r²SCAN+rVV10 gives one In atom on a free-standing 1H-MoTe2 sheet with an O impurity on one Te site of the upper surface (remark: not checked against measurements) a barrier to pass through the sheet from where it lands (from above) of 3.42 eV and a barrier to pass through the sheet from where it lands (from below) of 2.82 eV.

HSE06+rVV10 on r²SCAN+rVV10 geometries gives one potassium atom on a free-standing graphene sheet with a four-atom vacancy (a carbon atom and its three bonded neighbours removed) (remark: not checked against measurements) a barrier to pass through the sheet from where it lands of 3.17 eV.

RPBE on r²SCAN+rVV10 geometries predicts that Rh single atom + V_S(top) + V_S(bottom), nearest pair, in free-standing 1T-ZrS2 monolayer (remark: not checked against measurements; the empty opening is metastable; leaving the opening costs more) has a barrier to pass through the sheet from where it lands of 1.02 eV.

r²SCAN+rVV10 on rev-vdW-DF2 geometries gives Sb adatom on a free-standing 1H-NbS2 monolayer with a V_S2 column vacancy (top and bottom S of the same column missing) (remark: not checked against measurements; noisy, as this method makes the sheet falsely magnetic) a barrier to pass through the sheet from where it lands of 1.11 eV.

r²SCAN+rVV10 on rev-vdW-DF2 geometries predicts that Cr adatom on a free-standing 1H-NbS2 monolayer with a V_S2 column vacancy (top and bottom S of the same column missing) (remark: not checked against measurements; noisy, as this method makes the sheet falsely magnetic) has a barrier to pass through the sheet from where it lands of 2.36 eV.

HSE06+rVV10 on r²SCAN+rVV10 geometries gives individual Ni atom on a free-standing 1H-MoSe2 membrane with a defect cut from its upper face by removing one Mo and three Se atoms bonded to it (remark: not checked against measurements; the top is a crossing of two electronic states; assumes that the spin changes freely; leaving the opening costs more) a barrier to pass through the sheet from where it lands (from above) of 0.02 eV and a barrier to pass through the sheet from where it lands (from below) of 0.08 eV.

RPBE-D3(0) on r²SCAN+rVV10 geometries predicts that one C atom on free-standing monolayer h-BN with a divacancy (remark: r2SCAN+rVV10 missed the one such barrier measured; only between two bound sites, not for getting free; the top is a crossing of two spin states, not a saddle; partly strain, at r2SCAN+rVV10's lattice constant) has a barrier to pass through the sheet from where it lands of 0.90 eV.

r²SCAN+rVV10 gives a single Fe adatom on suspended graphene containing a divacancy with its 4 edge atoms alternately replaced by N and O (remark: not checked against measurements; the atom falls into the opening, which then holds it; leaving the opening costs more) a barrier to pass through the sheet from where it lands of 0.00 eV.

HSE06+rVV10 on r²SCAN+rVV10 geometries gives single Au atom on suspended pristine single-layer h-BN, 6% biaxial tension applied (remark: not checked against measurements) a barrier to pass through the sheet from where it lands of 5.65 eV.

HSE06+rVV10 on r²SCAN+rVV10 geometries gives Co single atom on pristine GaSe monolayer, free-standing (remark: not checked against measurements; a trap on the path costs more to leave) a barrier to pass through the sheet from where it lands of 0.05 eV.

r²SCAN+rVV10 gives an isolated Al atom on suspended defect-free single-layer 2H-WSe2, strained 6% biaxially in tension (remark: not checked against measurements; a trap on the path costs more to leave) a barrier to pass through the sheet from where it lands of 1.23 eV.

HSE06+rVV10 on r²SCAN+rVV10 geometries gives one Ni adatom on free-standing monolayer h-BN with a Stone-Wales defect (remark: not checked against measurements; the atom heals the defect) a barrier to pass through the sheet from where it lands (from above) of 0.86 eV and a barrier to pass through the sheet from where it lands (from below) of 1.11 eV.

RPBE on r²SCAN+rVV10 geometries gives one In atom on free-standing graphene with a six-atom hole (one ring) whose 6 rim atoms each carry one F (remark: not checked against measurements; may not be converged; a trap on the path costs more to leave) a barrier to pass through the sheet from where it lands of 0.61 eV.

RPBE on r²SCAN+rVV10 geometries predicts that Cr adatom on free-standing 1H-MoSe2 monolayer with a MoSe_6 vacancy, one Mo removed with all six nearest Se (remark: not checked against measurements; the empty opening is metastable; a trap on the path costs more to leave; assumes that the spin changes freely; leaving the opening costs more) has a barrier to pass through the sheet from where it lands of 0.04 eV.

r²SCAN+rVV10 predicts that one Sb atom on free-standing monolayer 1H-MoSe2 with a vacancy of one Mo and all its six Se neighbours (remark: not checked against measurements; the empty opening is metastable; the atom falls into the opening, which then holds it; leaving the opening costs more) has a barrier to pass through the sheet from where it lands of 0.00 eV.

RPBE on r²SCAN+rVV10 geometries gives lone molybdenum adatom on suspended monolayer graphene with a subnanometre one-ring pore (six C atoms removed) whose 6 edge atoms are each capped by one hydrogen atom (remark: not checked against measurements; assumes that the spin changes freely) a barrier to pass through the sheet from where it lands of 2.24 eV.